Calculations on Si–F bond breaking by HF-assisted water attack on the Si(OSiH3)2(OH)–F cluster model of fluorinated SiO2 in aqueous media (3 further explicit waters, etchant at 1 mol/L, associative path) with PBE0-D3(BJ)/SMD//B3LYP-D4 (remark: this method missed its lab check; the change with temperature is unreliable) yield a log10 of the Eyring rate constant per bond (s⁻¹) at 80 °C and 1 M etchant of -0.5.